Simulation summary

Task: estimate the r2SCAN+rVV10 result for BaAg2Cl8 (I422).
Answer: mean atomic volume 28.0 Å3/atom

Q: What does r²SCAN give for MgAs$_{2}$O$_{4}$ (P4$_{2}$/mbc)?
A: The shear modulus G is 31.4 GPa, the Young's modulus is 80.9 GPa, the transverse contraction ratio is 0.29, the calculated density is 4.04 g/cm^3, the inverse volume compressibility is 62.4 GPa and the A$_{U}$ is 4.8.

Q: What does r²SCAN give for Gd2ReC2 (Pnma)?
A: The magnitude of m$_{s}$(Gd) with SOC is 6.98 Bohr magnetons.

Task: estimate the r²SCAN result for V$_{5}$Zn$_{2}$Ga$_{2}$ (C2/m).
Answer: highest spin moment in any atom-centred sphere 1.40 Bohr magnetons